Compound	Symmetry	System	Theory	Remark	Result
amorphous oxide with a metal composition of In:Ga:Zn = 1:1:2	-	O atom (neighbours Ga at 1.87 Å (which has 4 O), Zn at 1.98 Å (4 O), In at 2.12 Å (4 O), Zn at 2.20 Å (5 O); 3.85 Å from the defect) at an O vacancy holding one H (charge 0; as H on metal; the missing O was bonded to 2 In and 2 Zn; nearest metals In at 2.0 Å, Zn at 2.1 Å, In at 2.2 Å, Zn at 2.2 Å and Zn at 3.5 Å)	HSE06 on r²SCAN geometries	not checked against measurements; a learned potential made the glass; this form is never the stable one in HSE06	¹⁷O Fermi contact term -61.6 MHz; principal value of A(¹⁷O) with the smallest magnitude -50.9 MHz; ¹⁷O hyperfine principal value (intermediate in magnitude) -51.1 MHz; principal value of A(¹⁷O) with the largest magnitude -83.0 MHz
(2×1)-reconstructed Si(100) surface with each dimer capped by one NH2 and one H and all NH2 on the same side of the row	-	band of the bend of SiH bonded to three Si (2 modes per cell) at the reacting site before the step N-H* + Hf(NEtMe)4 → N-Hf(NEtMe)3* + HNEtMe, 1.2 nm² surface cell	r²SCAN+rVV10	not checked against measurements	out-of-plane IR intensity per cell 0.1 km/mol
gallium(III) nitride	-	beryllium–magnesium complex (Be_{Ga}–Mg_{Ga}), net magnetization 0 μB (q = 0), 1 μB (q = -1)	r²SCAN	one charge is never the lowest (negative U); the spin is unsure; one charge would lose its carrier to a band	mass-weighted lattice relaxation ΔQ between the 0 and -1 charge states 5.31 amu^½ Å; largest atomic displacement between the 0 and -1 charge states 0.78 angstrom
amorphous Ru50Ta50	-	melt-quenched	GGA-PBEsol	a learned potential made the glass	typical nearest-neighbour Ru–Ru separation 2.69 angstrom; typical separation between each Ru atom and its closest Ta atom 2.54 angstrom; typical nearest-neighbour Ta–Ta separation 2.87 angstrom
O3≡Si• dangling bond near the SiO2/Si(001) interface	-	3.1 Å into the amorphous SiO2 from interface 1, total charge 0, reaction: Si-H + H2O → Si-OH + H2	HISS	one path at one site in one model; not checked against measurements	reactant-state energy measured from the neutral passivated site and a gas-phase H2O molecule at infinite separation -0.32 eV; E(TS) w.r.t. isolated passivated site (q = 0) + gas-phase H2O 1.54 eV; final-state energy relative to the isolated neutral passivated site and gas-phase H2O -1.06 eV
cubic lanthana	-	hafnium substituting for lanthanum, substitutional 8a site bonded to 6 O, mean bond length at the site 2.45 Å, chemical-potential limit that minimises the formation energy, μ_Hf − μ_Hf(elemental) = -0.01 eV, μ_La − μ_La(elemental) = -0.21 eV	r²SCAN with HSE06 band edges	a lower state may be missing; not converged with the cell's size; not checked against measurements	formation energy (charge -1, Fermi level at VBM) 6.63 eV
the reaction cyclo[C(CH)CHCHCHCH]* → cyclo[C(C)CHCHCHCH]* + H* on Rh(100)	-	-	r²SCAN+rVV10//rev-vdW-DF2	the same calculation in rev-vdW-DF2 missed its lab check	E_TS − E_IS, with the adsorbed reactant as initial state 0.51 eV
bare amorphous Al2O3	-	one impact of a neutral 25 eV Ar atom, incident along the normal, aimed at a point 0.1 Å from the highest atom, which is O, on a line that passes 0.10 Å from O at the top and 1.49 Å from Al 0.5 Å below the top, slab at 0 K, at the moment of the greatest force on the projectile	RPBE on r²SCAN geometries	not checked against measurements; one trajectory, not a mean; a learned potential made the glass	PE vs. resting slab + distant projectile 9.46 eV
amorphous oxide with a metal composition of In:Ga:Zn = 2:1:1	-	O atom (neighbours Zn at 2.06 Å (which has 4 O), In at 2.16 Å (5 O), In at 2.20 Å (6 O), In at 2.22 Å (6 O)), undefected host, quenched structure no. 7, broadening width 1 eV, energies corrected to reproduce the experimental peak in ZnO	r²SCAN with half a core hole	such values missed their lab check; a learned potential made the glass	E_onset (O K-edge, σ = 0.25 Mb) 531.07 eV; O K-edge absorption centroid position in the 528–548 eV window 538.34 eV; energy of the 1st of 3 peaks in the oxygen K-edge X-ray absorption spectrum 533.6 eV; absorption peak position E_peak at the O K edge (peak 2 of 3) 535.6 eV; O K-edge absorption peak energy (3rd of 3 peaks) 538.9 eV
first transition state in the aqueous cleavage of the Ti-O bond of Ti(OSiH3)2(OH)-OSiH3 (a cluster model of a silicate of Ti) by H3PO4	-	3 further explicit waters, etchant at 1 mol/L, a path on which the metal first binds the new group; at this point: Ti-O forms	B3LYP-D4/C-PCM	-	length of the Ti–O bond to the leaving group 1.861 angstrom; magnitude of the imaginary frequency ν‡ 61 1/cm; forming Ti–O bond distance 3.040 angstrom; angle between the forming bond and the leaving-group bond 81 degrees
amorphous HfO2 with 6.7 OH per nm²	-	surface Hf atom (bonded to 6 O, and to O of the adsorbate; 3.1 Å below the adsorbate-free surface's top heavy atom) beside reacted BuPO3H2 (split into C4H10O3P (on Hf) and H (on O)), coverage 0.42 per nm²	r²SCAN+rVV10	one small patch, and a learned potential made the glass; other products may be lower	distance from Hf to its nearest bonded O neighbour 2.06 angstrom; distance from Hf to its farthest bonded O neighbor 2.28 angstrom; length of the Hf-O bond to the adsorbed species 2.06 angstrom
monoclinic zirconium dioxide	-	lanthanum–vacancy complex (La_{Zr}–V_{O}), charge -2, spin 1/2, on the O site with 3 Zr at a mean 2.09 Å, about C1 symmetry, nucleus: Zr with 7 O at 2.06 to 2.26 Å, 3.55 Å from the atom with the most spin	r²SCAN on HSE06 geometries	hardly checked against measurements for such a metal; the orbital term is left out, and may be large; the isotropic part lacks core polarization; in a test radical the isotropic part was over 25% off the all-electron value	axial hyperfine parameter b of ⁹¹Zr (defined by A∥ = a + 2b) -0.64 MHz
bilayer of BiTeCl (Cl-Bi-Te from the bottom) on BiTeCl (Te-Bi-Cl from the bottom) in AbC CaB stacking	-	sites labeled bottom to top, uppercase for anions and lowercase for cations	HSE06-D3(BJ) on r²SCAN+rVV10 geometries	not checked against measurements; sensitive to the layer spacing, which this method didn't relax	bilayer energy minus that of the AbC AbC stacking sequence 119.64 meV per unit cell
inward P diffusion at the tetragonal MoSi2(110) surface with Mo/Si termination	-	1.9 phosphorus atoms per square nanometre, from its most stable site on the surface to its most stable site 2.15 to 4.3 Å down	rev-vdW-DF2	not checked against measurements; a lower route may have been missed; the saddle leads to a state with a displaced host atom	overall classical barrier height (ZPE excluded) 6.75 eV; ZPE correction to the activation energy 0.01 eV; ν_0(300 °C) 1.8e+12 s⁻¹
oxidation of the Ga–As bond in the GaAs cluster model Ga(OH)2(H2O)-AsH2 by HO2⁻ in water	-	with 3 more explicit water molecules and 1 mol dm⁻³ etchant, oxidation in more than one step, not the most favourable route found	ωB97M-V/SMD//B3LYP-D4	this method missed its lab check; probably too high, as this functional overestimates saddles with a long O-O bond; the metal has fewer neighbors than in many solids, so may react far more easily than its film; the metal may hold too few waters; ωB97M-V's barriers on metals are below measured ones	free energy of activation ΔG_act (25 °C, max. rise from reactants or any prior minimum) 107.6 kJ mol⁻¹
aqueous Ge-Si scission with HF as the etching species (Ge(SiH3)(OH)2-SiH3 cluster for SiGe)	-	1 explicit waters beyond the reactants, c(etchant) = 1 mol/L, direct, no adduct	PBE0-D3(BJ)/SMD//B3LYP-D4	this method missed its lab check; ωB97M-V's barriers for Ge and SiGe are far above those from measured etch rates	free energy of activation ΔG_act (25 °C, max. rise from reactants or any prior minimum) 186.9 kJ mol⁻¹; log10 of the pseudo-first-order Eyring rate constant per bond in s⁻¹ at 25 °C and 1 mol/L etchant -19.9
reaction Co(Me-amd)2(g) → Co(s) + 2 CH3CN(g) + C2H4(g) + 2 HCN(g) + 3 H2(g)	-	Me-amd: N,N'-dimethylacetamidinate	r²SCAN+rVV10//rev-vdW-DF2	this method missed its lab check, putting depositions too far uphill	Δ_rG at 200 °C, p_i = 1 bar for every gas -0.04 eV
amorphous oxide with a metal composition of In:Ga:Zn = 3:1:2	-	O atom (bonded to 3 In and 1 Zn; 3.09 Å from the defect) at interstitial H (charge +1; as a hydroxyl; nearest metals In at 2.4 Å, In at 2.4 Å, Ga at 2.4 Å, Zn at 2.6 Å and Zn at 3.2 Å)	r²SCAN	not checked against measurements; a learned potential made the glass; without the cell's charged background, about 0.2 eV higher per unit of positive charge; with the core hole its sign may differ	initial-state chemical shift of the O 1s binding energy from its mean in the defect-free film 0.17 eV; ΔE_B(O 1s, initial state) with respect to the same site in the defect-free cell 0.20 eV
non-crystalline In-Ga oxide of metal composition In:Ga = 1:1	-	In atom (bonded to 6 O; 3.84 Å from the defect) at an O vacancy holding one H (charge -1; as H on metal; the missing O was bonded to 2 In and 1 Ga; nearest metals Ga at 1.9 Å, In at 2.3 Å, In at 2.5 Å, In at 3.6 Å and Ga at 3.7 Å)	LAK on r²SCAN geometries	such values missed their lab check, which had only other elements; a learned potential made the glass; it may ionize in a larger cell; metals trap two of the electrons, and in HSE06 such forms are almost never as stable as charge +1	¹¹⁵In NMR quadrupolar coupling parameter C_Q -241 MHz
molybdenum at the coincidence-lattice interface between Cu(111) and the N-terminated (000-1) face of wurtzite-structure AlN	-	areal solute density 1/0.72 nm⁻², commensurate 13:9 surface cells, θ = 13.9°, ε(AlN) = -2.2%, -2.2%	r²SCAN	this method missed its lab check; an idealized interface, with no sites tried inside the AlN; the cell's two interfaces act on each other across the thin layer; the fracture surfaces are metastable; the conductor would break within itself first; includes a transfer of charge that parted faces wouldn't have	solute-induced change in the work of separation per solute atom in the Rice-Wang model, solute on the AlN side after fracture (negative = embrittling) -2.91 eV; ΔW_sep/A, solute on the AlN fracture surface -0.65 J/m^2
a Ge dangling bond (backed by two Ge and one Si) near the interface of SiO2 on relaxed Si0.25Ge0.75(001)	-	0.5 Å into the Si0.25Ge0.75 from interface 2, total charge -1, reaction: Ge-H + H in a bond of the channel → bare Ge + H2	HISS + transition-state theory with a kT/h prefactor	one path at one site in one model; the bonds that change differ from those named; the same calculation in HSE06 missed its lab check	common logarithm of the forward rate coefficient in s⁻¹, with zero-point correction, at 125 °C -3.2; common logarithm of the forward rate coefficient in s⁻¹, with zero-point correction, at 400 °C 3.6
amorphous oxide with a metal composition of In:Ga:Zn = 10:1:1	-	O atom (bonded to 4 In; 2.57 Å from the defect) at an O vacancy holding two H (charge +2; as one H on metal and a hydroxyl; the missing O was bonded to 2 Ga and 1 Zn; nearest metals Ga at 1.8 Å, Zn at 1.9 Å, Ga at 2.8 Å, Ga at 3.2 Å and In at 3.5 Å)	LAK on r²SCAN geometries	such values missed their lab check; a learned potential made the glass	nuclear quadrupole coupling constant C_Q of ¹⁷O 2.78 MHz
zinc-blende GaSb	F-43m	Cr on Ga's site, in its lowest form at each charge	HSE	a charge isn't stable at this strain; not checked against measurements	E_f(ε) − E_f(0) for charge state q = 0, biaxial strain ε = +2% in the (001) plane, most favorable orientation -94 meV
V_GaH_3 complex near the Al2O3/GaN(0001) interface	-	in the GaN, 0.8 Å away from interface 1 with Al2O3, gallium face (0001)	HISS	one site in one model; one charge is only metastable; includes a wider rearrangement of the stack; the same calculation in HSE06 missed its lab check	ε(+2/+1) − E_VBM, GaN -0.07 eV